Compound & Space group & System & Functional & Remark & Ordinary weak-field Hall coefficient at 295 K (negative if electron-like) (field along a) [×10⁻¹⁰ m³/C] & Ordinary weak-field Hall coefficient at 295 K (negative if electron-like) (field along c) [×10⁻¹⁰ m³/C] & Ordinary weak-field Hall coefficient at 295 K (negative if electron-like) (averaged over directions) [×10⁻¹⁰ m³/C] \\
\hline
YZn$_{5}$ & P6/mmm, no. 191 & r2SCAN structure & PBEsol + Boltzmann transport with a constant relaxation time & the same calculation in r2SCAN missed its lab check on Hall coefficients for a constant mean free path & 2.66 & 4.02 & 3.11 \\